First-principles data

Q: What does AMSET without the carriers' screening of phonons (r2SCAN's bands fitted to HSE06's, with spin-orbit coupling) give for In$_{4}$Se$_{3}$ (tetraindium triselenide) [Pnnm] (temperature: 600, bands: hse06, carriers: electrons, doping: 19)?
A: The AMSET electron drift mobility at T = 600 K is 94 cm² V⁻¹ s⁻¹, the electron drift mobility along the second-best axis at T = 600 K from AMSET is 95 cm² V⁻¹ s⁻¹, the polar optical phonon (POP) fraction of intrinsic electron scattering at 600 K is 98 %, the polar optical phonon scattering rate of electrons in the pure crystal at 600 K is 100.3 per ps, the μ$_{e}$ (n = 10¹⁹ cm⁻³, 600 K, AMSET) is 91 cm² V⁻¹ s⁻¹ and the AMSET n-type conductivity at 600 K for n = 10¹⁹ cm⁻³ is 146 S/cm.

Q: What does AMSET without the carriers' screening of phonons (r2SCAN's bands fitted to HSE06's, with spin-orbit coupling) give for ZnIr2Se4 [Fd-3m] (temperature: 600, bands: hse06, carriers: electrons, doping: 19)?
A: The AMSET electron drift mobility at T = 600 K is 197 cm² V⁻¹ s⁻¹, the electron drift mobility along the second-best axis at T = 600 K from AMSET is 197 cm² V⁻¹ s⁻¹, the polar optical phonon (POP) fraction of intrinsic electron scattering at 600 K is 88 %, the polar optical phonon scattering rate of electrons in the pure crystal at 600 K is 16.5 per ps, the μ$_{e}$ (n = 10¹⁹ cm⁻³, 600 K, AMSET) is 134 cm² V⁻¹ s⁻¹ and the AMSET n-type conductivity at 600 K for n = 10¹⁹ cm⁻³ is 214 S/cm.

Q: What does AMSET without the carriers' screening of phonons (r2SCAN's bands fitted to HSE06's, with spin-orbit coupling) give for ScSiTe$_{3}$ [R$\bar{3}$] (temperature: 600, bands: hse06, carriers: electrons, doping: 19)?
A: The AMSET electron drift mobility at T = 600 K is 25 cm² V⁻¹ s⁻¹, the electron drift mobility along the second-best axis at T = 600 K from AMSET is 37 cm² V⁻¹ s⁻¹, the polar optical phonon (POP) fraction of intrinsic electron scattering at 600 K is 97 %, the polar optical phonon scattering rate of electrons in the pure crystal at 600 K is 95.0 per ps, the μ$_{e}$ (n = 10¹⁹ cm⁻³, 600 K, AMSET) is 19 cm² V⁻¹ s⁻¹ and the AMSET n-type conductivity at 600 K for n = 10¹⁹ cm⁻³ is 30 S/cm.

Q: What does AMSET without the carriers' screening of phonons (r2SCAN's bands fitted to HSE06's, with spin-orbit coupling) give for YScTe$_{2}$Se$_{2}$ [P2$_{1}$/c] (temperature: 600, bands: hse06, carriers: electrons, doping: 19)?
A: The AMSET electron drift mobility at T = 600 K is 50 cm² V⁻¹ s⁻¹, the electron drift mobility along the second-best axis at T = 600 K from AMSET is 1 cm² V⁻¹ s⁻¹, the polar optical phonon (POP) fraction of intrinsic electron scattering at 600 K is 66 %, the polar optical phonon scattering rate of electrons in the pure crystal at 600 K is 112.9 per ps, the μ$_{e}$ (n = 10¹⁹ cm⁻³, 600 K, AMSET) is 47 cm² V⁻¹ s⁻¹ and the AMSET n-type conductivity at 600 K for n = 10¹⁹ cm⁻³ is 75 S/cm.

Q: What does AMSET without the carriers' screening of phonons (r2SCAN's bands fitted to HSE06's, with spin-orbit coupling) give for In$_{4}$TeSe$_{2}$ [Pnnm] (temperature: 600, bands: hse06, carriers: electrons, doping: 19)?
A: The AMSET electron drift mobility at T = 600 K is 102 cm² V⁻¹ s⁻¹, the electron drift mobility along the second-best axis at T = 600 K from AMSET is 99 cm² V⁻¹ s⁻¹, the polar optical phonon (POP) fraction of intrinsic electron scattering at 600 K is 97 %, the polar optical phonon scattering rate of electrons in the pure crystal at 600 K is 91.5 per ps, the μ$_{e}$ (n = 10¹⁹ cm⁻³, 600 K, AMSET) is 99 cm² V⁻¹ s⁻¹ and the AMSET n-type conductivity at 600 K for n = 10¹⁹ cm⁻³ is 158 S/cm.

Task: estimate the AMSET without the carriers' screening of phonons (r2SCAN's bands fitted to HSE06's, with spin-orbit coupling) result for marcasite-type RuTe2 [Pnnm] (temperature: 600, bands: hse06, carriers: electrons, doping: 19).
Answer: AMSET electron drift mobility at T = 600 K 31 cm² V⁻¹ s⁻¹, electron drift mobility along the second-best axis at T = 600 K from AMSET 32 cm² V⁻¹ s⁻¹, polar optical phonon (POP) fraction of intrinsic electron scattering at 600 K 88 %, polar optical phonon scattering rate of electrons in the pure crystal at 600 K 57.1 per ps, μ$_{e}$ (n = 10¹⁹ cm⁻³, 600 K, AMSET) 26 cm² V⁻¹ s⁻¹ and AMSET n-type conductivity at 600 K for n = 10¹⁹ cm⁻³ 42 S/cm

Task: estimate the AMSET, without screening, in r2SCAN with spin-orbit coupling result for Ba2GeAs2P2 [I212121] (temperature: 600, carriers: electrons, doping: 19).
Answer: AMSET electron drift mobility at T = 600 K 6 cm² V⁻¹ s⁻¹, Seebeck coefficient calculated with AMSET at 600 K and an electron concentration of 10¹⁹ cm⁻³ -504 μV/K and maximum n-type power factor at 600 K (AMSET) 12.5 μW/(cm K²)

Q: What does AMSET without the carriers' screening of phonons (r2SCAN's bands fitted to HSE06's, with spin-orbit coupling) give for CdZnSb$_{3}$As [P2$_{1}$/c]?
A: The AMSET electron drift mobility at T = 600 K is 257 cm² V⁻¹ s⁻¹, the maximum n-type power factor at 600 K (AMSET) is 24.1 μW/(cm K²), the Seebeck coefficient calculated with AMSET at 600 K and an electron concentration of 10¹⁹ cm⁻³ is -273 μV/K, the peak dimensionless figure of merit for electron carriers at 600 K with an assumed phonon thermal conductivity κ$_{ph}$ is 0.94, the electron drift mobility along the second-best axis at T = 600 K from AMSET is 175 cm² V⁻¹ s⁻¹ and the polar optical phonon scattering rate of electrons in the pure crystal at 600 K is 22.3 per ps.